{"formula": "a-In–Ga–Zn–O with cation ratio In:Ga:Zn = 3:2:1", "case": "In atom (bonded to 6 O; 3.34 Å from the defect) at an O vacancy holding one H (charge -1; as H on metal; the missing O was bonded to 2 In and 1 Ga; nearest metals In at 1.9 Å, In at 2.1 Å, Ga at 2.4 Å, Ga at 3.3 Å and Ga at 3.4 Å)", "xc": "r²SCAN", "remark": "not checked against measurements; a learned potential made the glass; it may ionize in a larger cell; metals trap two of the electrons, and in HSE06 such forms are almost never as stable as charge +1; without the cell's charged background, about 0.2 eV higher per unit of positive charge; with the core hole its sign may differ", "initial-state ΔBE(In 1s) vs. the In mean in the defect-free film [eV]": -0.44, "In 1s BE shift (initial state only, same atom, defective minus pristine) [eV]": -0.04}
{"formula": "indium zinc oxide (amorphous, 2 In per 1 Zn)", "case": "In atom (neighbours O at 2.18, 2.19, 2.20, 2.20 and 2.23 Å; H at 1.92 Å; nearest metal In at 3.03 Å; 1.92 Å from the defect) at an O vacancy holding one H (charge -1; as H on metal; the missing O was bonded to 3 In; nearest metals In at 1.7 Å, In at 1.9 Å, In at 2.2 Å, In at 3.3 Å and In at 3.7 Å)", "xc": "r²SCAN", "remark": "not checked against measurements; a learned potential made the glass; it may ionize in a larger cell; metals trap two of the electrons, and in HSE06 such forms are almost never as stable as charge +1; without the cell's charged background, about 0.2 eV higher per unit of positive charge; with the core hole its sign may differ", "initial-state ΔBE(In 1s) vs. the In mean in the defect-free film [eV]": 0.57, "In 1s BE shift (initial state only, same atom, defective minus pristine) [eV]": 0.18}